Calculated properties

[PBE] orthorhombic Ge1 Hf1 Si1 Ti1 (space group Pmmm): cell volume per atom = 17.0 Å³/atom
[PET-OMat-S (machine-learned potential)] tetragonal Pb4 Se5 Sn1 (space group I4/mmm): ΔEf = -0.54 eV per atom
[PBE+D3(BJ)] Sb2AsPO8 (space group Pm): compression modulus = 38 GPa
[PBEsol] cubic Ag1 La1 (space group Pm-3m): electronic density of states near the Fermi level (within about 0.4 eV) = 1.090 states/eV per atom
[PBEsol+D3(BJ)] NaMgF3 (space group Pnma), (001) surface, 8.0 Å film (remark: doubtful: it includes the strain energy of another functional's geometry): γ_surf = 0.92 J/m²
[SevenNet-0 (machine-learned potential)] Au (space group Fm-3m), (111) surface, 7.1 Å film: γ_surf = 0.72 J/m²; vs experimental value: Au (Fm-3m): mean surface energy 1.4 J/m² (solid-vapor)
[AM05] tetragonal Fe1 Li1 P1 (space group P4/nmm), Sb substituting for P (Sb_P), 25% Sb: electronic density of states near the Fermi level (within about 0.4 eV) = 0.567 states/eV per atom
[SevenNet-l3i5 (machine-learned potential)] cubic Se1 Te3 (space group Im-3m): compression modulus = 58 GPa
[PBE] InAlSbBi (space group R3m), (11-20) surface, 6.9 Å film: average nearest-neighbor distance = 2.760 Å, slab thickness d between the centres of the outermost atoms = 5.228 Å, shortest interatomic distance = 2.678 Å
[WC] bcc molybdenum(001) slab, 9.5 Å film: electronic density of states near the Fermi level (within about 0.2 eV) = 0.997 states/eV per atom
[PBE] trigonal Mo3 Se1 Te7 W1 (space group P3m1): calculated largest energy gap near the Fermi level = 0.369 eV, calculated E_LUMO − E_HOMO = 0.369 eV
[HSE06] monoclinic Al2 Ga3 In3 N8 (space group Cm), neutral In vacancy (V_In) (site 3 of 3), 32-atom cell: calculated E_LUMO − E_HOMO = 1.137 eV, net μ_spin per cell = 3 μB, highest spin magnetic moment among all atomic sites = 0.631 μB